| Formula | Case | Method | Remark | Electronic energy of the triplet state with respect to the quintet state [eV] |
|---|---|---|---|---|
| gaseous RuCl(NH2) | name: amidochlororuthenium | PBE0-D3(BJ)//ωB97X-D3(BJ) | - | 0.42 |
| gaseous WCl2 | name: tungsten dichloride | r²SCAN-D4//ωB97X-D3(BJ) | a ground state's spin is unsure | 0.61 |
| gaseous MoF2Cl⁻ | quintet, anion of: chlorodifluoromolybdenum | r²SCAN-D4//ωB97X-D3(BJ) | - | 0.46 |
| gaseous CoI2⁺ | quintet, cation of: cobalt diiodide | r²SCAN-D4//ωB97X-D3(BJ) | the triplet is spin-contaminated, so the true gap may differ much; a ground state's spin is unsure | 0.55 |
| gaseous RuOBr⁻ | quintet, anion of: bromooxoruthenium | ωB97M-V//ωB97X-D3(BJ) | - | 0.26 |
| gaseous Co(acac)2⁺ | quintet, cation of: bis(acetylacetonato)cobalt | r²SCAN-D4//ωB97X-D3(BJ) | the triplet is spin-contaminated, so the true gap may differ much | 0.71 |
| gaseous MoCl(PMe3)2⁺ | quintet, cation of: chlorobis(trimethylphosphine)molybdenum | B2GP-PLYP-D3(BJ)//ωB97X-D3(BJ) | - | 0.34 |
| gaseous IrClBr⁺ | quintet, cation of: bromochloroiridium | ωB97M-V//ωB97X-D3(BJ) | a ground state's spin is unsure | 0.12 |
| gaseous V(NMe2) | name: (dimethylamido)vanadium | PBE0-D3(BJ)//ωB97X-D3(BJ) | the triplet is spin-contaminated, so the true gap may differ much | 0.69 |
| gaseous RuCl2(OH)⁻ | quintet, anion of: dichloro(hydroxo)ruthenium | B2GP-PLYP-D3(BJ)//ωB97X-D3(BJ) | - | 0.32 |
| gaseous MoCl2(OEt)⁻ | quintet, anion of: dichloro(ethoxo)molybdenum | ωB97M-V//ωB97X-D3(BJ) | - | 0.48 |
| gaseous CoF(NH2)⁺ | quintet, cation of: amidofluorocobalt | B2GP-PLYP-D3(BJ)//ωB97X-D3(BJ) | the triplet is spin-contaminated, so the true gap may differ much; a ground state's spin is unsure | -0.04 |